First-principles data

An In atom (bonded to 4 O and 1 H; to 4 O without the defect; 2.28 Å from the defect) at interstitial H (charge -1; as H on metal; nearest metals Ga at 1.6 Å, In at 2.3 Å, Zn at 2.7 Å, Ga at 3.0 Å and Ga at 3.0 Å) in amorphous InGaZnO4 of low density (4.75 g/cm³) was studied in HSE06 on r2SCAN geometries (remark: such values missed their lab check, which had only other elements; a learned potential made the glass; usually not the lowest form at this charge; includes a lasting rearrangement of the glass), where its C_Q (e²qQ/h) of ¹¹⁵In equals 272 MHz.
Within r2SCAN with semicore states, an In atom (bonded to 4 O at 1.99 to 2.06 Å) in amorphous In-Ga-Zn oxide (In:Ga:Zn = 4:1:1) (defect-free, quenched sample 2) (remark: such values missed their lab check, which had only other elements; a learned potential made the glass) is found to have a C_Q (e²qQ/h) of ¹¹⁵In of -137 MHz.
Within HSE06 on r2SCAN geometries, an In atom (bonded to 5 O; 3.93 Å from the defect) at an O vacancy holding two H (charge +2; as one H on metal and a hydroxyl; the missing O was bonded to 2 In, 1 Ga and 1 Zn; nearest metals In at 2.1 Å, Zn at 2.2 Å, In at 2.2 Å, Ga at 2.4 Å and Ga at 3.7 Å) in amorphous In-Ga-Zn oxide (In:Ga:Zn = 10:1:1) (remark: such values missed their lab check, which had only other elements; a learned potential made the glass) is found to have a C_Q (e²qQ/h) of ¹¹⁵In of 193 MHz.
An In atom (neighbours O at 2.05, 2.15, 2.21 and 2.50 Å; H at 1.78 Å; nearest metal Zn at 3.31 Å; 1.78 Å from the defect) at an O vacancy holding one H (charge +1; as H on metal; the missing O was bonded to 2 In and 1 Ga; nearest metals In at 2.0 Å, In at 2.4 Å, Ga at 2.4 Å, Ga at 3.2 Å and Zn at 3.5 Å) in amorphous In-Ga-Zn oxide (In:Ga:Zn = 3:1:2) was studied in HSE06 on r2SCAN geometries (remark: such values missed their lab check, which had only other elements; a learned potential made the glass; the sign means little, as η is near 1), where its C_Q (e²qQ/h) of ¹¹⁵In equals -258 MHz and its EFG asymmetry parameter η equals 0.89.
An In atom (bonded to 5 O and 1 H; to 5 O without the defect; 1.97 Å from the defect) at interstitial H (charge -1; as H on metal; nearest metals Zn at 1.5 Å, In at 2.0 Å, In at 3.3 Å, Zn at 3.6 Å and In at 3.7 Å) in amorphous indium gallium zinc oxide with an atomic ratio of In:Ga:Zn = 1:1:2 was studied in HSE06 on r2SCAN geometries (remark: such values missed their lab check, which had only other elements; a learned potential made the glass; usually not the lowest form at this charge; includes a lasting rearrangement of the glass), where its C_Q (e²qQ/h) of ¹¹⁵In equals 290 MHz.
Within LAK on r2SCAN geometries, an In atom (bonded to 4 O; 3.60 Å from the defect) at interstitial H (charge -1; as H on metal; nearest metals Ga at 1.7 Å, Zn at 2.0 Å, Zn at 2.4 Å, Zn at 2.8 Å and Zn at 3.2 Å) in amorphous In-Ga-Zn oxide (In:Ga:Zn = 2:1:3) (remark: such values missed their lab check, which had only other elements; a learned potential made the glass; usually not the lowest form at this charge; the sign means little, as η is near 1) is found to have a C_Q (e²qQ/h) of ¹¹⁵In of -205 MHz.
An In atom (bonded to 6 O; 3.99 Å from the defect) at an O vacancy (charge +2; the missing O was bonded to 3 In and 1 Ga; nearest metals In at 2.0 Å, In at 2.4 Å, In at 2.7 Å, Ga at 2.9 Å and In at 3.2 Å) in amorphous In-Ga-Zn oxide (In:Ga:Zn = 4:2:3) was studied in HSE06 on r2SCAN geometries (remark: such values missed their lab check, which had only other elements; a learned potential made the glass), where its C_Q (e²qQ/h) of ¹¹⁵In equals -135 MHz.
Within LAK on r2SCAN geometries, an In atom (bonded to 6 O; 2.70 Å from the defect) at interstitial H (charge -1; as a hydroxyl; nearest metals In at 2.6 Å, In at 2.7 Å, In at 2.7 Å, Zn at 2.8 Å and Ga at 2.9 Å) in amorphous indium gallium zinc oxide with an atomic ratio of In:Ga:Zn = 5:1:6 (remark: such values missed their lab check, which had only other elements; a learned potential made the glass; metals trap two of the electrons, and in HSE06 such forms are almost never as stable as charge +1; includes a lasting rearrangement of the glass) is found to have a C_Q (e²qQ/h) of ¹¹⁵In of 158 MHz.
An In atom (bonded to 4 O and 1 H; to 5 O without the defect; 1.86 Å from the defect) at interstitial H (charge -1; as H on metal; nearest metals In at 1.8 Å, In at 1.9 Å, Ga at 3.1 Å, In at 3.2 Å and In at 3.4 Å) in amorphous ternary oxide containing indium and gallium in a mole ratio of 3 to 1 was studied in HSE06 on r2SCAN geometries (remark: such values missed their lab check, which had only other elements; a learned potential made the glass; usually not the lowest form at this charge; includes a lasting rearrangement of the glass), where its C_Q (e²qQ/h) of ¹¹⁵In equals -160 MHz.
Within r²SCAN, an In atom (bonded to 6 O; 3.68 Å from the defect) at an O vacancy holding one H (charge -1; as H on metal; the missing O was bonded to 1 In and 2 Ga; nearest metals Ga at 1.9 Å, In at 2.0 Å, Ga at 2.7 Å, Zn at 3.1 Å and Zn at 3.3 Å) in amorphous In-Ga-Zn oxide (In:Ga:Zn = 2:1:1) (remark: such values missed their lab check, which had only other elements; a learned potential made the glass; it may ionize in a larger cell; metals trap two of the electrons, and in HSE06 such forms are almost never as stable as charge +1; the sign means little, as η is near 1) is found to have a C_Q (e²qQ/h) of ¹¹⁵In of 220 MHz and an EFG asymmetry parameter η of 0.95.
An In atom (bonded to 4 O; to 5 O without the defect; 2.56 Å from the defect) at an O vacancy holding two H (charge 0; as two H on metals; the missing O was bonded to 3 In and 1 Zn; nearest metals In at 1.9 Å, In at 2.5 Å, In at 2.5 Å, Zn at 2.6 Å and In at 3.6 Å) in amorphous indium gallium zinc oxide with an atomic ratio of In:Ga:Zn = 5:1:3 was studied in LAK on r2SCAN geometries (remark: such values missed their lab check, which had only other elements; a learned potential made the glass), where its C_Q (e²qQ/h) of ¹¹⁵In equals -293 MHz.
Within r²SCAN, an In atom (bonded to 5 O and 1 H; to 6 O without the defect; 2.03 Å from the defect) at interstitial H (charge -1; as H on metal; nearest metals Ga at 1.7 Å, In at 2.0 Å, In at 2.7 Å, Ga at 3.0 Å and In at 3.6 Å) in amorphous ternary oxide containing indium and gallium in a mole ratio of 1 to 1 (remark: such values missed their lab check, which had only other elements; a learned potential made the glass; usually not the lowest form at this charge) is found to have a C_Q (e²qQ/h) of ¹¹⁵In of -263 MHz and an EFG asymmetry parameter η of 0.64.
Within LAK on r2SCAN geometries, an In atom (bonded to 5 O; to 6 O without the defect; 2.88 Å from the defect) at an O vacancy holding one H (charge +1; as H on metal; the missing O was bonded to 4 In; nearest metals In at 1.9 Å, In at 2.2 Å, In at 2.5 Å, Zn at 2.9 Å and In at 2.9 Å) in amorphous In-Zn oxide (In:Zn = 1:2) (remark: such values missed their lab check, which had only other elements; a learned potential made the glass) is found to have a C_Q (e²qQ/h) of ¹¹⁵In of 227 MHz.
Within r²SCAN, an In atom (bonded to 5 O; 2.95 Å from the defect) at an O vacancy holding two H (charge +2; as one H on metal and a hydroxyl; the missing O was bonded to 4 In; nearest metals In at 2.1 Å, In at 2.5 Å, In at 2.8 Å, In at 2.9 Å and In at 3.5 Å) in amorphous In2O3 (remark: such values missed their lab check, which had only other elements; a learned potential made the glass) is found to have a C_Q (e²qQ/h) of ¹¹⁵In of 279 MHz and an EFG asymmetry parameter η of 0.51.
Within LAK on r2SCAN geometries, an In atom (bonded to 6 O; 4.00 Å from the defect) at an O vacancy holding one H (charge -1; as H on metal; the missing O was bonded to 3 In and 1 Zn; nearest metals In at 1.8 Å, In at 2.0 Å, Zn at 2.1 Å, In at 3.2 Å and In at 3.4 Å) in amorphous In-Zn oxide (In:Zn = 2:1) (remark: such values missed their lab check, which had only other elements; a learned potential made the glass; it may ionize in a larger cell; metals trap two of the electrons, and in HSE06 such forms are almost never as stable as charge +1; includes a lasting rearrangement of the glass) is found to have a C_Q (e²qQ/h) of ¹¹⁵In of -151 MHz.
An In atom (bonded to 6 O at 2.06 to 2.31 Å) in amorphous indium gallium zinc oxide with an atomic ratio of In:Ga:Zn = 3:1:1 (defect-free quenched configuration #2) was studied in LAK on r2SCAN geometries (remark: such values missed their lab check, which had only other elements; a learned potential made the glass), where its C_Q (e²qQ/h) of ¹¹⁵In equals 81 MHz.